[HSE06-D3(BJ) on r2SCAN+rVV10 geometries] AbC BcA stacking configuration of the parallel CdCl2-on-SnSe2 bilayer, sites lettered from the bottom, anions in capitals, strained to a common lattice (remark: not checked against measurements): electrostatic potential step (vacuum above minus below) = 50.0 mV
[hybrid DFT (HSE06)] Si4O5N2 on Si(001), Si dangling bond (backed by three Si, a centre of the Pb family) near the interface, 0.9 Å into the Si from interface 1, total charge 0, reaction: Si• + H2 → Si-H + H (remark: one path at one site in one model; this method missed its lab check): reaction energy from separated reactants to separated products = 1.34 eV
[DFT (r2SCAN)] boron nitride [F-43m, cubic], substitutional Mg on the B site paired with H in an interstitial position, charge 0, nearly C3v symmetry, atom: the defect's H, with 1 N as neighbours: single-atom (Einstein) wavenumber (stiffest axis, with all other atoms held) = 3511 cm-1, single-atom (Einstein) wavenumber (middle axis, with all other atoms held) = 1073 cm-1, single-atom (Einstein) wavenumber (softest axis, with all other atoms held) = 1064 cm-1
[DFT (r2SCAN)] monoclinic hafnium oxide [P21/c, monoclinic], substitutional Ca on the Hf site paired with Li in an interstitial position, charge -1: Bader charge of O (one atom 3.0 Å from the defect's centre) = -1.34 e, Bader charge of O (one atom 3.3 Å from the defect's centre) = -1.35 e, Bader charge of Hf (mean over 2 atoms 3.4 Å from the defect's centre) = 2.63 e, Bader charge of O (one atom 3.7 Å from the defect's centre) = -1.36 e, Bader charge of Hf (one atom 3.8 Å from the defect's centre) = 2.62 e, Bader charge of Hf (one atom 4.2 Å from the defect's centre) = 2.63 e
[hybrid DFT (HSE06)] interstitial O in the near-interface region of the Al2O3/Al0.25Ga0.75N(0001) system, 5.4 Å into the Al0.25Ga0.75N from interface 2, the N face, (000-1), of Al0.25Ga0.75N against Al2O3, bonded to 2 Al + 2 Ga at charge +2, bonded to 2 Al + 1 N at charge 0 (remark: one site in one model): net spin moment (charge state 0) = 0.00 μB, length of the O atom's shortest bond, to N (charge state 0) = 1.437 Å, intrinsic atomic orbital (IAO) charge of the O atom (charge state 0) = -0.57 e
[rev-vdW-DF2] H atom adsorbed on the mixed Al/Sc-terminated Al3Sc(111) surface with 10.3 H/nm² preadsorbed, 2.03 nm² cell: shortest bond from adsorbate H to surface Al = 1.72 Å, shortest bond from adsorbate H to surface Sc = 2.08 Å
[LAK on r2SCAN geometries] amorphous Ga2O3, O atom (bonded to 2 Ga; to 3 Ga without the defect; 3.97 Å from the defect) at interstitial H (charge -1; as a hydroxyl; nearest metals Ga at 2.4 Å, Ga at 2.6 Å, Ga at 2.6 Å, Ga at 2.7 Å and Ga at 2.8 Å) (remark: such values missed their lab check; a learned potential made the glass; metals trap two of the electrons; includes a lasting rearrangement of the glass): quadrupole coupling C_Q of ¹⁷O = -4.32 MHz
[r2SCAN+rVV10] a-SiO2 with 4.1 surface OH sites per nm², band of the twist of CH2 bonded to C and N (mixed with the wag of CH2 bonded to C and N; the higher in wavenumber of 2 such; one mode per cell) at the reacting site before the step O-H* + (O)2Hf(NEtMe)2* → (O)3Hf(NEtMe)* + HNEtMe (earlier: Hf(NEtMe)4 binds at O-H and loses NEtMe as HNEtMe, then the grafted group loses NEtMe as HNEtMe to another O-H), 1.5 nm² cell (remark: not checked against measurements; one small patch, and a learned potential made the glass): infrared intensity (per cell, field normal to the surface) = 0.6 km/mol
[binary-encounter-Bethe (BEB) theory on G0W0 levels//ωB97X-D3(BJ)] gaseous Ru(OAc)2, name: bis(acetato)ruthenium (remark: not checked against measurements): peak total electron-impact ionization cross section = 22.1 Å², electron energy at the peak of the ionization cross section = 84 eV
[DFT (r2SCAN)] amorphous gallium-zinc oxide (2:1 Ga:Zn), Ga atom (bonded to 5 O; 3.35 Å from the defect) at interstitial H (charge -1; as a hydroxyl; nearest metals Ga at 2.4 Å, Zn at 2.4 Å, Zn at 2.5 Å, Ga at 3.0 Å and Ga at 3.4 Å) (remark: not checked against measurements; a learned potential made the glass; metals trap two of the electrons; includes a lasting rearrangement of the glass; without the cell's charged background, about 0.2 eV higher per unit of positive charge; with the core hole its sign may differ): initial-state Ga 1s binding-energy shift (relative to its element's mean in the defect-free film) = -0.03 eV, initial-state Ga 1s binding-energy shift (relative to the same atom without the defect) = 0.22 eV
[HSE06-D3//r2SCAN+rVV10] CoCp(CO)2 adsorbed on hydroxylated wurtzite ZnO(10-10), with 3.0 terminal OH, 3.0 bridging OH and 3.0 H2O per nm², coverage 0.75 per nm², intact (remark: not checked against measurements): adsorption energy (negative if bound) = -0.62 eV
[r2SCAN ΔSCF on r2SCAN+rVV10 geometries] Si0.5Ge0.5(100)-(2×1), with one Cl on each dimer atom, O atom (in OH; bonded to H, and to Si of the surface) of reacted H2O2 (split into 2 × OH (on Si)), coverage 0.82 per nm² (remark: one random arrangement of the alloy; other products may be lower): core-level O 1s binding energy (from the vacuum level of the adsorbate-free surface, calibrated to one measured line) = 537.89 eV
[PBEsol on HSE06 geometries] bixbyite indium oxide [Ia-3, cubic], substitutional Al on the In site paired with substitutional Al on the In site, charge +1, spin 1/2, on the In site with 6 O at a mean 2.18 Å and the In site with 6 O at a mean 2.19 Å, about C1 symmetry, nucleus: In with 6 O at 2.13 to 2.25 Å, 3.88 Å from the atom with the most spin: quadrupole coupling eQVzz/h of ¹¹⁵In = -90.0 MHz, net spin on the atom (in its Voronoi cell) = 0.001 electrons
[rev-vdW-DF2] monolayer PtSSe on monolayer SnS2, S-Pt-Se from the bottom, in AbC AbC stacking, sites lettered from the bottom, anions in capitals, strained to a common lattice (remark: not checked against measurements): electrostatic potential step (vacuum above minus below) = 550.8 mV, interlayer shear mode of rigid layers = 23.6 cm-1, interlayer breathing mode of rigid layers = 29.2 cm-1
[DFT (r2SCAN)] amorphous Ga-Zn oxide (Ga:Zn = 1:1), Ga atom (neighbours O at 1.81, 1.88, 1.92, 2.04 and 2.08 Å; nearest metal Ga at 2.88 Å; 4.88 Å from the defect) at an O vacancy (charge +1; the missing O was bonded to 2 Ga and 1 Zn; nearest metals Ga at 1.6 Å, Ga at 2.0 Å, Zn at 2.4 Å, Zn at 3.1 Å and Zn at 3.2 Å) (remark: not checked against measurements; a learned potential made the glass; this method's Ga and In couplings were 30 to 70% too small in two measured radicals; the isotropic part lacks core polarization; this form is never the stable one in HSE06): isotropic ⁶⁹Ga hyperfine coupling = 36.3 MHz, principal ⁶⁹Ga hyperfine value (smallest in size) = 33.0 MHz, principal ⁶⁹Ga hyperfine value (middle in size) = 33.6 MHz, principal ⁶⁹Ga hyperfine value (largest in size) = 42.1 MHz
[HSE06 on r2SCAN geometries] amorphous In-Ga-Zn oxide (In:Ga:Zn = 4:1:1), O atom (bonded to 4 In; 2.86 Å from the defect) at an O vacancy with one H 4.0 Å away (charge -1; as H on metal; the missing O was bonded to 4 In; the metals nearest to the vacant site are In at 1.7 Å, In at 1.9 Å, In at 2.0 Å, Zn at 3.7 Å and Ga at 3.8 Å) (remark: such values missed their lab check; a learned potential made the glass; metals trap two of the electrons, and in HSE06 such forms are almost never as stable as charge +1; the sign means little, as η is near 1): quadrupole coupling C_Q of ¹⁷O = -2.90 MHz
[PBEsol ΔSCF on HSE06 geometries] overlayer of Al2O3 on (001)-oriented In0.5Ga0.5As terminated by arsenic atoms, O atom (bonded to 1 H at 0.96 Å and 2 Al at 1.76 to 1.98 Å; bonded to the added H; 1.3 Å into the amorphous Al2O3 from the interface) at interstitial H (charge +1; 0.3 Å into the amorphous Al2O3 from the interface) in a stack (remark: atoms' shifts narrowly missed their lab check; one small model of the interface; the alloy is an ordered stand-in; includes a wider rearrangement of the stack): core-level O 1s binding-energy shift (relative to the same atom without the defect) = 1.63 eV, initial-state part of the O 1s shift (relative to the same atom without the defect) = 1.16 eV, final-state (screening) part of the O 1s shift (relative to the same atom without the defect) = 0.47 eV
[DFT (r2SCAN)] copper [Fm-3m, cubic], substitutional-interstitial Co-B pair (Co on the Cu site), 108-site supercell, 1.83 Å apart, sharing 4 host neighbours, B beside 5 Cu (remark: the functionals find different magnetic states; a lower filling of the d orbitals may be missing): magnetic moment of Co = 1.29 μB, magnetic moment of B = 0.05 μB
[r2SCAN on HSE06 geometries] wurtzite gallium nitride [P63mc, hexagonal], substitutional Sc on the Ga site paired with the N self-interstitial, charge +1, spin 1, about Cs symmetry, nucleus: Ga with 4 N at 1.92 to 1.96 Å, 4.51 Å from the atom with the most spin, mean of 2 alike: quadrupole coupling eQVzz/h of ⁶⁹Ga = -6.75 MHz, net spin on the atom (in its Voronoi cell) = 0.004 electrons
[HSE06 (relaxed in HSE06)] interstitial Cl in amorphous InGaZnO4 of low density (5.24 g/cm³), Fermi level at the conduction band minimum, against ½Cl2 (remark: a learned potential made the glass; not checked against measurements): standard deviation over sites of the formation energy (charge -1) = 0.22 eV
[LAK on r2SCAN geometries] amorphous oxide with a metal composition of In:Ga:Zn = 1:3:6, O atom (bonded to 4 Zn; 2.96 Å from the defect) at an O vacancy holding one H (charge -1; as H on metal; the missing O was bonded to 2 Ga and 2 Zn; nearest metals Zn at 1.8 Å, Zn at 2.2 Å, Ga at 2.7 Å, Ga at 3.1 Å and Ga at 3.4 Å) (remark: such values missed their lab check; a learned potential made the glass; it may ionize in a larger cell; metals trap two of the electrons, and in HSE06 such forms are almost never as stable as charge +1; the sign means little, as η is near 1): quadrupole coupling C_Q of ¹⁷O = -1.30 MHz
[r2SCAN+rVV10] Na-Ga codoped zincblende ZnO with 4.17% and 4.17% of the cations replaced, respectively, stress-free, one quasi-random Zn44Na2Ga2O48 cell: effective coordination number of O = 3.9, mean bond length of O = 1.963 Å
[PBEsol on HSE06 geometries] 3C-silicon carbide [F-43m, cubic], substitutional Mo on the Si site, 3C polytype, charge +1, spin 1/2, about D2d symmetry, nucleus: Si with 4 C at 1.87 to 1.90 Å, 3.13 Å from the atom with the most spin, mean of 8 alike (remark: the isotropic part lacks core polarization): isotropic ²⁹Si hyperfine coupling a = -42.0 MHz, axial ²⁹Si hyperfine coupling b (A∥ = a + 2b) = -2.83 MHz
[PBEsol ΔSCF on HSE06 geometries] amorphous In3GaZn2O8 capped with amorphous HfO2, In atom (bonded to 5 O at 2.00 to 2.28 Å; 3.6 Å from the defect's centre; 2.9 Å into the amorphous In3GaZn2O8 from the interface) at N on O's site with added H (charge +5; spin moment 1 μB; 1.8 Å into the amorphous In3GaZn2O8 from the interface) in a stack (remark: atoms' shifts narrowly missed their lab check; one small model of the interface; includes a wider rearrangement of the stack; atoms move off their sites): initial-state part of the In 3d shift (relative to the same atom without the defect) = 0.98 eV, final-state (screening) part of the In 3d shift (relative to the same atom without the defect) = -0.08 eV